Simulation summary

intermetallic CaMg3 [#194] was studied in DFT-PBEsol, where its incompressibility equals 31 GPa.
the tin platinum telluride SnPtTe4 [#10] was studied in DFT-PBEsol, where its ΔH_f equals -0.17 eV atom⁻¹.
Within DFT-HSE06, Sc4NO3 [#221] is found to have a wavenumber of the lowest-lying optical phonon at the Brillouin zone centre (negative if imaginary) of 225.7 cm^-1.
Within DFT-HSE06, the hafnium titanium rhodium antimonide Hf3TiRh4Sb4 [#215] (remark: without LO-TO splitting) is found to have a maximum zone-center phonon frequency (no LO-TO splitting) of 241 cm^-1.
Within HSE03+SOC, the molybdenum tungsten nitride MoW2N6 [#21] (at 1.5 GPa) is found to have a theoretical bandgap energy of 1.23 eV.
Within DFT-PBEsol, intermetallic YAuAg [#63] is found to have an electrical resistivity at 300 K of 19.1 μΩ·cm.
Within DFT-HSE06, MnP-type platinum monogermanide [#62] (+1.5% biaxial strain in the (100) plane) is found to have a DOS within ~0.2 eV of E_F of 0.201 states/eV per atom, an E(ε) − E(0) of 5.219 meV/atom and a ⟨σ_∥⟩ (tension positive) of 3.471 GPa.
Within optPBE-vdW, the indium rhodium silicide InRh2Si [#123] is found to have an atomic volume of 15.2 A^3/atom.
Cd4ZnO5 [I4] was studied in DFT-HSE06, where its atomic volume equals 12.4 A^3/atom.
intermetallic NbRuIrCo [#47] (at 3 GPa) was studied in DFT-HSE06, where its wavenumber of the lowest-lying optical phonon at the Brillouin zone centre (negative if imaginary) equals 155.8 cm^-1.
Ba3As3P3N8O6 [#1] was studied in DD-RSH-CAM+SOC, where its theoretical bandgap energy equals 6.57 eV.
SrAgO2 [P4/mmm] was studied in DFT-HSE06, where its incompressibility equals 102 GPa.
CuTlSe2 [I-42d] was studied in SevenNet-0 (machine-learned potential), where its ω_max(Γ) of the simulation cell equals 172.8 cm^-1.
Within r²SCAN0, Na4ZnAs2 [R-3m] is found to have a theoretical lowest direct bandgap of 2.257 eV.
Within MS0, the magnesium lead tin sulfide Mg2Pb2SnS5 [#160] is found to have a reciprocal of the direction-averaged inverse hole effective mass of 0.304 m_e.
Within DFT-HSE06, the zinc cadmium phosphide ZnCdP4 [#7] (+1.5% shear strain between [010] and [001]) is found to have a theoretical bandgap energy of 2.15 eV.